{"compound": "MgSiPAs(010) surface", "space_group": "Cc, No. 9", "system": "t_film = 12.4 Å", "method": "SevenNet-l3i5 (machine-learned potential)", "surface energy γ [J/m2]": 0.65}
{"compound": "Sc3Ir2Cu", "space_group": "P4/mmm, No. 123", "system": "neutral missing Sc atom (8-fold site), 24-atom supercell", "method": "DFT-PBEsol", "density of states within about 0.4 eV of the Fermi energy [states/eV per atom]": 0.502}
{"compound": "CaMn4Ge6", "space_group": "I-42m, No. 121", "method": "MACE-MPA-0 (machine-learned potential)", "enthalpy of formation [eV/atom]": -0.21}
{"compound": "Hf6Si2P", "space_group": "P-62m", "system": "(10-10) surface, 12.4 Å film", "method": "hybrid DFT (HSE06)", "calculated band gap E_g [eV]": 0.00}
{"compound": "Cr12PdRh3", "space_group": "Fm-3, No. 202", "method": "PET-OMat-S (machine-learned potential)", "enthalpy of formation [eV/atom]": 0.10}
{"compound": "Sc6IrO12", "space_group": "R-3", "method": "DFT (r2SCAN)", "magnetic moment [μB/atom]": 0.16}
{"compound": "InGa", "space_group": "Cmmm, No. 65", "method": "hybrid DFT (HSE06)", "calculated band gap E_g [eV]": 0.00}
{"compound": "ZrNi5As", "space_group": "P4/mmm, No. 123", "system": "Sn on the As site, 1 out of 4", "method": "r²SCAN+SOC", "density of states within about 0.4 eV of the Fermi energy [states/eV per atom]": 0.404}
{"compound": "CdI3", "space_group": "C2", "system": "Cl substituting for I (site 2 of 4), 1 in 36", "method": "DFT-PBEsol", "substitutional energy [eV]": 0.24}
{"compound": "Y2Pd5Si2", "space_group": "P4/mmm", "system": "Bi substituting for Si, 1 in 8", "method": "DFT-PBEsol", "density of states within about 0.4 eV of the Fermi energy [states/eV per atom]": 0.345}
{"compound": "Nb2VCN2", "space_group": "P3m1, No. 156", "system": "neutral native N interstitial, 48-atom supercell", "method": "DFT-PBEsol", "density of states within about 0.4 eV of the Fermi energy [states/eV per atom]": 0.414}
{"compound": "CuTeSeCl", "space_group": "P2_1/c, No. 14", "system": "isolated sheet, 1-layer", "method": "r²SCAN+D4", "calculated E_g (direct) [eV]": 1.316}
{"compound": "Ta2Mo3(110) surface", "space_group": "P4/mmm, No. 123", "system": "t_film = 9.0 Å", "method": "DFT-PBEsol", "remark": "doubtful", "density of states within about 0.2 eV of the Fermi energy [states/eV per atom]": 0.715}
{"compound": "Hf2PSe2", "space_group": "R-3m, No. 166", "system": "Mo on the Hf site, 1 out of 14", "method": "r²SCAN+D3(BJ)", "unit cell dimension a [Å]": 3.689, "cell parameter along the c axis [Å]": 27.53, "mean dopant–neighbour distance over the 6 closest atoms [Å]": 2.582, "change in cell volume per atom [%]": -0.586}
{"compound": "K2LiAg3V2O8", "space_group": "P-4", "method": "PBEsol+U", "electron effective mass m* [m_e]": 0.88}
{"compound": "Mn2Ge", "space_group": "P6_3/mmc, No. 194", "system": "Ni on the Ge site, 1 out of 12", "method": "DFT (r2SCAN)", "unit cell dimension a [Å]": 4.268, "cell parameter along the c axis [Å]": 5.324, "mean dopant–neighbour distance over the 11 closest atoms [Å]": 2.664, "change in cell volume per atom [%]": 2.109}
{"compound": "RuCu2Al6", "space_group": "P-3m1", "method": "DFT-PBEsol", "remark": "without LO-TO splitting", "top zone-centre optical mode [cm-1]": 305}
{"compound": "TiCo2NiSi2", "space_group": "P2_1/m, No. 11", "system": "neutral missing Ni atom, 24-atom supercell, elemental reference states", "method": "PET-OMat-S (machine-learned potential)", "defect formation enthalpy ΔH_f [eV]": 1.67}
{"compound": "MoNi2Zn(110) surface", "space_group": "P4/mmm, No. 123", "system": "t_film = 7.4 Å", "method": "r²SCAN+rVV10", "density of states within about 0.2 eV of the Fermi energy [states/eV per atom]": 0.657}
{"compound": "KInSbH", "space_group": "R3m, No. 160", "system": "neutral missing K atom, 52-atom supercell", "method": "GAM", "calculated max. energy gap near E_F [eV]": 0.900, "calculated E_gap (HOMO-LUMO) [eV]": 0.000}
{"compound": "Sc6Ag5Sn(001) surface", "space_group": "Immm, No. 71", "system": "t_film = 21.7 Å", "method": "DFT-PBEsol", "surface energy γ [J/m2]": 1.29}
{"compound": "Tl3NbO4", "space_group": "Imm2, No. 44", "system": "Pb on the Tl site (3-fold site), 1 out of 12", "method": "hybrid DFT (HSE06)", "calculated max. energy gap near E_F [eV]": 3.193, "calculated E_gap (HOMO-LUMO) [eV]": 0.000}
{"compound": "SiN2", "space_group": "Pa-3, No. 205", "system": "vanadium on the Si site, 1 out of 16", "method": "DFT-PBEsol", "substitutional energy [eV]": 2.74}
{"compound": "HfZrRuRh", "space_group": "F-43m", "system": "(110) surface, 9.1 Å film", "method": "hybrid DFT (HSE06)", "remark": "doubtful: it includes the strain energy of another functional's geometry", "surface energy γ [J/m2]": 1.75}